First-principles data

Within r2SCAN+rVV10, Li4ZnP2 [I212121] is found to have a density of 2.59 g/cm³, an energy above competing phases of 24 meV/atom and a cohesive energy of 2.88 eV/atom. Within DFT-r2SCAN, Cs2TiMo3O12 [P321] is found to have a density of 3.42 g/cm³, an energy above competing phases of 33 meV/atom and a cohesive energy of 5.54 eV/atom.